[RPBE//rev-vdW-DF2] TiF4 adsorbed on Al-terminated γ-TiAl(110) precovered with 17.5 F per nm², 1.37 nm² cell (remark: the same calculation in rev-vdW-DF2 missed its lab check on clean surfaces; the surface itself rearranges; the layer rearranges into a lower form than its reference; an adsorbed state may be short-lived; the layer has a lower arrangement that the search missed; the search may have missed a lower arrangement of the layer; may include a further rebuilding of the surface): adsorbate binding energy (negative = attractive) = 0.16 eV
[PBE0-D4//rev-vdW-DF2] the sublimation Mo2Cl10(s) → Mo2Cl10(g), molecular crystal, space group P21/c, 4 formula units per primitive cell (remark: the same calculation in rev-vdW-DF2 missed its lab check on differences between like compounds; the crystal's electronic state is unsure): magnitude of the static lattice energy (vibrations neglected) = 116.9 kJ mol⁻¹, molar sublimation enthalpy Δ_subH_m(298 K) = 112.3 kJ mol⁻¹, D4 term of the sublimation energy excluding zero-point and thermal effects = 147.3 kJ mol⁻¹
[PBEsol ΔSCF on r²SCAN+rVV10 geometries] bare (010) β-Ga₂O₃, N atom (bonded to O of the surface) of reacted NF3 (split into NO (with O from the slab, with no bond to the surface) and 3 × F (on Ga)), coverage 0.73 × 10¹⁴ cm⁻² (remark: not checked against measurements; the surface is metastable, as it has a lower form; other products may be lower; less sure, as electrons probably drifted into a level that the hole pulls down; functionals disagree widely): shift in N 1s core ionisation energy relative to nitrogen attached to 3 F in NF₃ gas = -5.01 eV
[RPBE//r²SCAN+rVV10] amorphous SiO2 with 4.1 OH per nm², etch step (*O)2SiF2 + HF(g) + NH3(g) → (*O)SiF3 + *OH + NH3(g) (HF breaking the Si-O back bond, with NH3 as the proton's relay), at a site where one Si atom starts bonded to F at 1.58, F at 1.58, O at 1.59, O at 1.61 Å, 1.45 nm² cell (remark: r2SCAN+rVV10 missed its lab check on barriers; a barrierless path may exist; a higher saddle may lie on the way; one patch of a glass that a learned potential made; one site of one small amorphous model; the product is barely a minimum; the reference surface relaxed to a lower form; the saddle covers only a later part of the step; the saddle covers only part of the step; the surface is metastable, as it has a lower form): energy barrier of the back reaction from the adsorbed products = 0.11 eV
[r²SCAN on HSE06 geometries] alpha-alumina (R3̄c), pair made of a Ga-on-Al substitution and a vacant O site, charge +1, spin 1/2, about C1 symmetry, nucleus: O with 3 Al at 1.86 to 1.97 Å and 1 Ga at 1.90 Å, 1.9 Å from the atom with the most spin (remark: this charge is never the stable one; in a test radical the isotropic part was over 25% off the all-electron value): isotropic ¹⁷O HFCC = -21.3 MHz, anisotropic ¹⁷O hyperfine coupling constant b (A∥ = a + 2b) = -6.37 MHz
[LAK on r²SCAN geometries] amorphous Ga-Zn oxide (Ga:Zn = 2:1), O atom (bonded to 2 Ga and 1 Zn at 1.83 to 1.94 Å), defect-free, quenched sample 5 (remark: such values missed their lab check; a learned potential made the glass): ¹⁷O C_Q = 4.85 MHz
[r²SCAN+rVV10] acetic acid adsorbed on fluorinated hexagonal La2O3(0001), with 15.0 F per nm², coverage 0.83 per nm², intact (remark: one of several forms of this termination; the surface is metastable, as it has a lower form): distortion energy of the surface on adsorption = 0.17 eV, adsorbate deformation energy = 0.09 eV, E_int between the deformed adsorbate and surface = -1.39 eV, nonlocal vdW term of the adsorption energy = -0.16 eV
[HISS] interstitial F in amorphous Ga-Zn oxide (Ga:Zn = 1:1), Fermi level at the conduction band minimum, against ½F2 (remark: a learned potential made the glass; not checked against measurements): formation energy standard deviation among defect sites, charge -1 = 0.35 eV
[HSE06 hybrid DFT] m-hafnium oxide, pair made of a N-on-O substitution and a vacant O site, O sites with 3 Hf ligands, mean bond length 2.08 Å, and 3 Hf ligands, mean bond length 2.08 Å, net spin moment 0 μB when the charge is +3 and 1 μB when it is +2, metastable geometry at charge +3 (remark: a lower electronic state was found; one charge is never the lowest (negative U); the carrier changes its orbital on the way; one vibration describes it poorly; from an extrapolated curve; such barriers missed their lab check, and real ones can be far lower): Eb,n (classical, CC diagram, q = +3 before capture) = 0.01 eV
[r2SCAN meta-GGA] a-In–Ga–Zn–O with cation ratio In:Ga:Zn = 1:1:4, O atom (bonded to 1 Ga and 3 Zn; 3.20 Å from the defect) at an O vacancy (charge +2; the missing O was bonded to 1 In, 1 Ga and 2 Zn; nearest metals Zn at 2.1 Å, Zn at 2.3 Å, Ga at 2.3 Å, In at 2.6 Å and Ga at 2.9 Å) (remark: such values missed their lab check; a learned potential made the glass): ¹⁷O C_Q = -2.75 MHz, electric-field-gradient (EFG) asymmetry η = 0.50
[PBE0-D3(BJ)/SMD//B3LYP-D4] hydrolytic cleavage of the tin–oxygen bond of the SnO₂ model compound Sn(OH)F₂-OSn(OH)₃ by H₃O⁺ in aqueous acid, 3 extra explicit H2O, [etchant] = 1 M, hydrolysis pathway (remark: this method missed its lab check; the metal has fewer neighbors than in many solids, so may react far more easily than its film; the metal may hold too few waters; ωB97M-V's barriers on metals are below measured ones; forms with a further bridge, which can be much lower, were left out): overall free-energy barrier ΔG‡ (25 °C, largest climb from the reactants or any earlier minimum) = 55.8 kJ mol⁻¹, log10 k (Eyring, per bond, k in s⁻¹, 25 °C, 1 M etchant) = 3.0
[r²SCAN on HSE06 geometries] wurtzite aluminum nitride, pair made of a Hf-on-Al substitution and a Ti-on-Al substitution, charge -1, spin 3/2, about C1 symmetry, nucleus: Hf with 4 N at 2.02 to 2.15 Å, part of the defect, 2.75 Å from the atom with the most spin (remark: the ground state is unsure): site spin magnetisation (Voronoi-cell integration) = 0.477 electrons